First-principles data

We ran r2SCAN+rVV10 on Br8 Pa1 Pb1 Tl2 (P2/m, No. 10) and found that its Bader volume averaged over Tl sites is 33.2 Å^3, its Bader volume averaged over Pb sites is 26.0 Å^3, its Bader volume averaged over Pa sites is 20.9 Å^3 and its Bader volume averaged over Br sites is 41.4 Å^3.
We ran r2SCAN on B4 Nb3 Ta3 (Amm2, No. 38) and found that its N_5d(EF) of Ta in states/(eV·Ta atom) is 0.26, its N_4d(EF) of Nb in states/(eV·Nb atom) is 0.38 and its N_2p(EF) of B in states/(eV·B atom) is 0.081.
We ran r2SCAN+rVV10 on Bi4 La2 Ni1 (P-4m2, No. 115) and found that its size of the Ni NMR quadrupolar coupling CQ is 2.86 MHz and its highest zero-field quadrupole resonance frequency of the Ni nuclei is 1.43 MHz.
We ran r2SCAN on K7BaLu2B15O30 (R32) and found that its electron density-of-states effective mass is 0.63 m_e, its effective conduction band density of states (300 K) is 1.3e+19 cm⁻³, its energy of the next conduction band above the lowest one is 0.94 eV, its effective mass (holes) is 5.0 m_e, its hole DOS effective mass is 10 m_e and its valence-band effective DOS at 300 K is 8e+20 cm⁻³.
We ran r2SCAN on Au3 Sr2 (Cmcm, No. 63) and found that its imaginary part of the interband dielectric function at 0.5 eV is 44, its imaginary part of the interband dielectric function at 0.75 eV is 19, its imaginary part of the interband dielectric function at 1 eV is 12, its imaginary part of the interband dielectric function at 1.25 eV is 13, its imaginary part of the interband dielectric function at 1.5 eV is 15 and its imaginary part of the interband dielectric function at 2 eV is 11.
When Ba2 O6 Rh1 Zr1 (Fm-3m, No. 225) is calculated with r2SCAN, the N_5d(EF) of Ba in states/(eV·Ba atom) is 0.059, the N_4d(EF) of Rh in states/(eV·Rh atom) is 2.12, the N_4d(EF) of Zr in states/(eV·Zr atom) is 0.033 and the N_2p(EF) of O in states/(eV·O atom) is 0.28.
When Al7 Au3 Sm1 (R-3c, No. 167) is calculated with r2SCAN, the DOS at the Fermi level (SOC included) is 0.18 per eV per atom.
When Br8 Ga2 Na1 Rb1 (R-3, No. 148) is calculated with r2SCAN+rVV10, the shortest Ga–Br bond length is 2.33 angstrom, the shortest Na–Br bond length is 2.95 angstrom and the shortest Rb–Br bond length is 3.74 angstrom.
When Ge1 Ir1 Mn1 Mo1 (F-43m, No. 216) is calculated with r2SCAN, the DOS at EF is 0.32 per eV per atom.
We ran r2SCAN on Na10 Sn12 Sr1 (I-43m, No. 217) and found that its Sn 5s PDOS per atom integrated over occupied states is 1.6, its tin 5s band centre (filled states only, valence band top at zero) is -6.43 eV, its Sn 5p PDOS per atom integrated over occupied states is 3.0 and its tin 5p band centre (filled states only, valence band top at zero) is -1.48 eV.
We ran r2SCAN on Au2 La4 O1 (Cmce, No. 64) and found that its calculated Eg (with SOC) is 0.00 eV.
We ran r2SCAN on Cd1 O10 Pa4 (I4/m, No. 87) and found that its abs(m_spin) on Pa (SOC) is 0.26 Bohr magnetons and its net spin moment with SOC is 1.33 μB per formula unit.